[DFT (PBEsol)] Ge2Si (C2/m), +1% biaxial strain in the (001) plane, other dimensions held: lowest zone-center optical phonon frequency (negative if imaginary) = 83.98 cm⁻¹
[r2SCAN meta-GGA] In2PAs (P3m1), +2% biaxial strain in the (0001) plane: lowest zone-center optical phonon frequency (negative if imaginary) = 31.19 cm⁻¹